DFT results

DFT (LDA) predicts that Be-doped rock-salt MgO (1 Be replacing Mg in 16 formula units) ((111) film at -2% biaxial strain, space group Cm, pseudocubic axes a ≤ b ≤ c) (remark: not checked against measurements; includes local shifts around the defects) has an average Mg polar off-centering along a of 0.013 Å, an average b-axis polar displacement of magnesium atoms of 0.013 Å, a mean Mg polar displacement along the c axis of 0.014 Å and a formal-charge ionic polarization of 9.5 μC/cm².
r²SCAN + Landauer transport gives the Σ51 (1 1 10)[1-10] symmetric tilt grain boundary in bcc W (remark: this method missed its lab check) a resistance-area product of 0.958 fΩ m², a mean electron reflection probability of 45.8 % and a Landauer–Büttiker conductance per unit area of 0.4781 ×10¹⁵ S/m².
DFT-PBEsol predicts that N-substituted o-ZrO2 (Pca2₁, polar) with N on 3.12% of anion sites and compensating vacancies on 1.56% of O sites ((001)-oriented layer strained -2% along both in-plane axes, Zr32O61N2 cell) (remark: not checked against measurements) has a lattice parameter a of 5.146 Å, a b-axis lattice constant of 4.953 Å and a lattice constant c of 5.160 Å.
DFT-r2SCAN gives an O atom (bonded to 3 Ga; 2.89 Å from the defect) (the higher in shift of 2 such) at an O vacancy (charge 0; the missing O was bonded to 4 Ga; nearest metals Ga at 1.4 Å, Ga at 2.0 Å, Ga at 2.1 Å, Ga at 2.2 Å and Ga at 3.4 Å) in amorphous Ga2O3 (remark: not checked against measurements; a learned potential made the glass; with the core hole its sign may differ) an initial-state contribution to the O 1s binding energy shift from the average over O atoms in the defect-free film of -0.07 eV and an O 1s binding energy shift without final-state effects, relative to the same atom in the absence of the defect of -0.37 eV.